Computed values

Sc2Ag2In (space group No. 127)
functional: r2SCAN
ħω_p: 3.73 eV
Fermi-surface rms average of vF: 4.14 ×10⁵ m/s
interconnect figure of merit ρλ: 15.8 ×10⁻¹⁶ Ω m²
min. plasma freq.: 2.60 eV
maximum plasma energy ħω_p: 5.32 eV
figure of merit ρλ along the optimal transport axis: 8.21 ×10⁻¹⁶ Ω m²